amorphous SiO2 with 4.1 OH per nm², C atom (in C8H20HfO4; bonded to 2 H, O and C; C-O 1.45 Å, C-C 1.51 Å) of reacted Hf(OEt)4 (split into C6H15HfO3 (on O) and C2H5O (on Si)), coverage 0.34 per nm² / HSE06 ΔSCF on r²SCAN+rVV10 geometries (remark: not checked against measurements; one small patch, and a learned potential made the glass; the surface is metastable, as it has a lower form; other products may be lower) / core-level C 1s binding-energy shift (relative to C bonded to 2 H, O and C in gaseous Hf(OEt)4): 0.42 eV
hydroxylated (111) surface of MgO with a bridging OH coverage of 13.1 nm⁻², C atom (in C5H5Mg; bonded to H, 2 C and Mg; one of 5 alike) of the adsorbed product of the step O-H* + MgCp2 → O-Mg(C5H5)* + CpH, surface coverage 1.09 nm⁻² / PBEsol ΔSCF on r²SCAN+rVV10 geometries (remark: not checked against measurements; the product may have lower forms) / shift in carbon 1s binding energy from that of carbon bonded to H, 2 C and Mg in gaseous bis(cyclopentadienyl)magnesium: -2.62 eV
monoclinic HfO₂(1̄11) hydroxylated to 2.3 bridged and 2.3 terminal OH groups/nm², C atom (in C6H15HfN2; bonded to 3 H and C; C-C 1.53 Å) of the adsorbed product of the step O-Hf(NEtMe)3* → O-Hf(NEtMe)(NMeCHMe)* + HNEtMe (earlier: Hf(NEtMe)4 binds at O-H and loses NEtMe as HNEtMe), surface coverage 0.76 nm⁻² / PBEsol ΔSCF on r²SCAN+rVV10 geometries (remark: not checked against measurements; the product may have lower forms) / ΔBE(C 1s) vs. C bonded to 3 H and 1 C in Hf(NEtMe)4(g): 0.27 eV
clean α-Al₂O₃(0001) surface, C atom (bonded to 3 H and C, and to Al of the surface) of intact adsorbed GaEt3, surface coverage 0.73 nm⁻² / PBEsol ΔSCF on r²SCAN+rVV10 geometries (remark: not checked against measurements; at best metastable, as a reacted form is lower) / C 1s BE shift from TEGa vapor (reference atom: C bonded to 3 H and C): 0.42 eV
SiO₂/4H-SiC(11̄00) interface, C atom (bonded to 3 Si at 1.79 Å; 0.0 Å from the defect's centre; 1.2 Å into the 4H-SiC from the interface) at a C dangling bond (backed by three Si) (charge -1; 1.2 Å into the 4H-SiC from the interface) in a stack / r²SCAN ΔSCF on HSE06 geometries (remark: atoms' shifts narrowly missed their lab check; one small model of the interface) / C 1s BE shift (reference: mean peak position inside defect-free 4H-SiC): -2.12 eV
Si(100)-(2×1) slab with one OH at the same end of every dimer in a row and one H at the opposite end, C atom (in a molecule with no bond to the surface; bonded to 3 H and N; one of 2 alike) of intact adsorbed SiMe3(NMe2), surface coverage 0.85 nm⁻² / PBEsol ΔSCF on r²SCAN+rVV10 geometries (remark: not checked against measurements) / E_B(C 1s) − E_B(C 1s of C bonded to 3 H and one N in SiMe3(NMe2) gas): -0.84 eV
Ru(0001) (clean surface), C atom (bonded to 3 H and N; one of 8 alike) of intact adsorbed Ti(NMe2)4, surface coverage 0.99 nm⁻² / PBEsol ΔSCF on r²SCAN+rVV10 geometries (remark: not checked against measurements) / ΔBE(C 1s) relative to C bound to 3 H and N in TDMAT vapor, with the surface's pre-adsorption work function φ added: -0.37 eV
C (Fd-3m), As on C's site next to N on C's site, charge 0, atom: C with 3 C at 1.47 to 1.58 Å and 1 As at 2.26 Å, 2.2 Å from the defect / r²SCAN ΔSCF (remark: such values missed their lab check) / C 1s core-level shift relative to the perfect crystal: -2.50 eV / initial-state contribution to the C 1s core-level shift relative to the perfect crystal: -1.86 eV / ΔE_B(C 1s) due to final-state effects (vs. the pristine host): -0.64 eV
Mo(110) with half a monolayer of O adsorbed at three-fold hollows in a (2×1) pattern, C atom (bonded to H, 2 C and Mg; C-C 1.39 to 1.44 Å, C-Mg 2.40 Å) of intact adsorbed MgCp2, surface coverage 0.89 nm⁻² / r²SCAN ΔSCF on r²SCAN+rVV10 geometries (remark: not checked against measurements; partly dissociated, with a bond stretched by over 18%) / core-level C 1s binding-energy shift (relative to C bonded to H, 2 C and Mg in gaseous MgCp2, after adding the adsorbate-free surface's work function): -0.96 eV / initial-state part of the C 1s shift (relative to C bonded to H, 2 C and Mg in gaseous MgCp2, after adding the adsorbate-free surface's work function): 1.40 eV / final-state (screening) part of the C 1s shift (relative to C bonded to H, 2 C and Mg in gaseous MgCp2, after adding the adsorbate-free surface's work function): -2.36 eV
bare a-InGaZnO₄, C atom (bonded to 3 H and C; 0.2 Å above the adsorbate-free surface's top heavy atom; one of 2 alike) of intact adsorbed InEt3, surface coverage 0.86 nm⁻² / r²SCAN ΔSCF on r²SCAN+rVV10 geometries (remark: not checked against measurements; one small patch, and a learned potential made the glass; at best metastable, as a reacted form is lower) / core-level C 1s binding-energy shift (relative to C bonded to 3 H and C in gaseous InEt3): -0.11 eV / initial-state part of the C 1s shift (relative to C bonded to 3 H and C in gaseous InEt3): 1.21 eV / final-state (screening) part of the C 1s shift (relative to C bonded to 3 H and C in gaseous InEt3): -1.32 eV
clean m-ZrO₂(1̄11), C atom (bonded to H, 2 C and Ru; one of 7 alike) of intact adsorbed Ru(EtCp)2, surface coverage 0.75 nm⁻² / r²SCAN ΔSCF on r²SCAN+rVV10 geometries (remark: not checked against measurements) / core-level C 1s binding-energy shift (relative to C bonded to H, 2 C and Ru in gaseous Ru(EtCp)2, 1.43, 1.43 and 2.18 Å from its heavy neighbours): 0.12 eV / initial-state part of the C 1s shift (relative to C bonded to H, 2 C and Ru in gaseous Ru(EtCp)2, 1.43, 1.43 and 2.18 Å from its heavy neighbours): 0.95 eV / final-state (screening) part of the C 1s shift (relative to C bonded to H, 2 C and Ru in gaseous Ru(EtCp)2, 1.43, 1.43 and 2.18 Å from its heavy neighbours): -0.83 eV
Ir(111), with a quarter layer of O in fcc hollows (2×2), C atom (in CH3; bonded to 3 H, and to Ir of the surface; one of 2 alike) of reacted InMe3 (split into CH3In (on Ir) and 2 × CH3 (on Ir)), coverage 0.98 per nm² / PBEsol ΔSCF on r²SCAN+rVV10 geometries (remark: not checked against measurements; other products may be lower) / work-function-corrected C 1s BE shift (adsorbate-free surface Φ added) relative to C coordinated to 3 H and one In in trimethylindium (TMI) vapor: -0.80 eV
Cu(111) (clean surface), C atom (bonded to 3 H and C; one of 2 alike) of intact adsorbed acetone, surface coverage 1.14 nm⁻² / r²SCAN ΔSCF on r²SCAN+rVV10 geometries (remark: not checked against measurements) / core-level C 1s binding-energy shift (relative to C bonded to 3 H and C in gaseous acetone, after adding the adsorbate-free surface's work function): -1.03 eV / initial-state part of the C 1s shift (relative to C bonded to 3 H and C in gaseous acetone, after adding the adsorbate-free surface's work function): 1.40 eV / final-state (screening) part of the C 1s shift (relative to C bonded to 3 H and C in gaseous acetone, after adding the adsorbate-free surface's work function): -2.43 eV
4H-SiC, carbon–silicon divacancy, 4H polytype, charge -2, on the Si site with 4 C at 1.88 to 1.89 Å and the C site with 4 Si at 1.88 to 1.90 Å, atom: C with 3 Si at 1.77 to 1.79 Å, 2.1 Å from the defect / r²SCAN ΔSCF (remark: such values missed their lab check) / C 1s BE shift referenced to the same crystallographic site in the pristine host: -2.62 eV / C 1s BE shift referenced to the mean over C sites in the pristine host: -2.65 eV / initial-state contribution to the C 1s core-level shift relative to the same site in the perfect crystal: -2.35 eV / screening contribution to the C 1s binding-energy shift with respect to the corresponding site in the pristine crystal: -0.27 eV
bare AlN(101̄0) surface, C atom (bonded to 2 H, C and S) of intact adsorbed EtSH, surface coverage 1.08 nm⁻² / PBEsol ΔSCF on r²SCAN+rVV10 geometries (remark: not checked against measurements; at best metastable, as a reacted form is lower) / core-level C 1s binding-energy shift (relative to C bonded to 2 H, C and S in gaseous EtSH): -0.65 eV
structurally distorted (100)-oriented cubic TaN with a bare surface, C atom (in C4F2; bonded to F and C, and to N of the surface) of reacted hexafluorobutadiene (split into C4F2 (on N and Ta) and 4 × F (on Ta)), surface coverage 0.65 nm⁻² / r²SCAN ΔSCF on r²SCAN+rVV10 geometries (remark: not checked against measurements; the thin slab distorts; the surface is metastable, as it has a lower form; the slab is probably too thin, so it may be 0.4 eV off; other products may be lower) / C 1s core-level shift (CLS) referenced to C with 2 F and one C as neighbors in the free C₄F₆ molecule, with the surface's pre-adsorption work function added: -6.13 eV / initial-state part of the C 1s XPS chemical shift relative to carbon with 2 F and one C as bonded neighbors in C₄F₆ vapor (work function of the surface before adsorption added): -2.01 eV / final-state part of ΔBE(C 1s) vs. C bonded to 2 F and C in C₄F₆(g) (work function Φ of the adsorbate-free surface added): -4.12 eV